Within r2SCAN+rVV10, CaCoF4 (001) (#88) (film 8.2 angstroms in thickness) is found to have a net magnetic moment μ of 0.50 μ_B/atom.
Within r2SCAN, WNi3Zn2 (P4/mmm) is found to have a cell volume per atom of 12.1 Å3/atom.
Within r2SCAN, Ba4ZnCuH12 (#65) is found to have a mean nearest-neighbour (NN) distance of zinc for a coordination number of 2 of 1.650 Å.
Within r2SCAN, a neutral platinum-on-palladium antisite defect (site 1 of 7) in PtPd14Cu (#38) (48-atom supercell) is found to have an electronic density of states near the Fermi level (within about 0.4 eV) of 1.572 states/eV per atom.
Within SevenNet-0 (machine-learned potential), the (001) surface of TaPt3Ni (C2/c) (6.7 Å film) is found to have a γ_surf of 1.61 J/m^2.
Pb substituting for Sn in SnZrNb2S8 (P3m1) (1 in 4) was studied in rev-vdW-DF2 (remark: doubtful: it includes the strain energy of another functional's geometry), where its ΔE_sub equals 1.56 eV.
Within GAM, HfTiS2Se2 (P3m1) is found to have a computed E_gap (HOMO-LUMO) of 0.038 eV.
Within vdW-DF-C09, tin on the aluminum site in InGa2AlP4 (#82) (1 out of 5) (remark: doubtful: it includes the strain energy of another functional's geometry) is found to have a ΔE_sub of 2.19 eV.
Within r2SCAN, a neutral iridium monovacancy in Sc3Ir2Sn (#123) (24-atom supercell, elemental reference states) is found to have an E_f of 2.66 eV.
Within r2SCAN, a neutral barium monovacancy in Na16Ba6N (#229) (46-atom supercell) is found to have an electronic density of states near the Fermi level (within about 0.4 eV) of 0.701 states/eV per atom.
Within r2SCAN, Cd4HgZnTe6 (#146) is found to have a cell parameter a of 7.926 Å and a lattice constant c of 22.56 Å.
Within LDA, scandium on the lanthanum site in La3TiBi5 (#193) (1 out of 12) (remark: doubtful) is found to have an electronic density of states near the Fermi level (within about 0.4 eV) of 0.440 states/eV per atom.
Within r2SCAN, a (110) slab of cobalt monoboride (CoB) (#62) (film 3.9 angstroms in thickness) (remark: doubtful) is found to have a workfunction of 5.25 eV.
Zn3S2Te (11-20) (#156) (film 4.0 angstroms in thickness) was studied in HSE06, where its E_vac − E_CBM equals 2.78 eV.
A neutral barium monovacancy in BaMg2P2 (#139) (45-atom supercell, elemental reference states) was studied in HSE06 (remark: doubtful: it includes the strain energy of another functional's geometry), where its E_f equals 5.27 eV.
A neutral zinc monovacancy (next to 3 Si) in Ca2Zn2SiGe (#187) (24-atom supercell, elemental reference states) was studied in MACE-MPA-0 (machine-learned potential), where its E_f equals 1.49 eV.
Zr3RhCo2Ga3 (10-10) (#189) (film 12.0 angstroms in thickness) was studied in r2SCAN, where its nearest-neighbor distance averaged over all atoms equals 2.546 Å, its film thickness measured between the outermost atomic centers equals 10.52 Å and its smallest interatomic separation equals 2.470 Å.
FrLiPo (100) (#129) (film 10.3 angstroms in thickness) was studied in HSE12s+SOC, where its ionisation energy equals 3.43 eV.
Within rVV10, a neutral S vacancy (site 2 of 3) in Hf3Sn2S3Se7 (P3m1) (45-atom cell) (remark: doubtful) is found to have a net spin magnetization integrated over the cell of 0.152 Bohr magnetons and a maximum local spin moment of 0.022 Bohr magnetons.
Within MS2, a 2D sheet of β-arsenic telluride (3-layer slab) is found to have an E_vac − E_CBM of 4.36 eV.
SrNiSiN (100) (#129) (film 7.5 angstroms in thickness) was studied in PBEsol+DMFT, where its largest long-lived d-shell local moment in the paramagnetic state equals 0.000 Bohr magnetons, its max. d-shell μ_inst equals 0.705 Bohr magnetons and its QP mass enhancement equals 1.009.
AlPSiS (#156) was studied in LDA, where its conduction-band effective mass equals 0.47 m0.
CaY2Te3 (#164) was studied in SevenNet-0 (machine-learned potential), where its cell volume per atom equals 30.7 Å3/atom.
iron (Fe) (#191) was studied in PBEsol, where its electronic density of states near the Fermi level (within about 0.2 eV) equals 1.755 states/eV per atom, its ⟨vF⟩ equals 2.345 10⁵ m/s and its maximum local spin moment equals 0.001 Bohr magnetons. When Fe (fcc, Fm-3m) is measured, the ordered moment is 0.7 μB (for Fe, metastable fcc phase).